Compound  System  Theory  Work function Φ [eV]
Pd1 Sc2 Si2  (100) surface slab, thickness t ≈ 13 Å (ordered-cell indices)  rev-vdW-DF2  3.76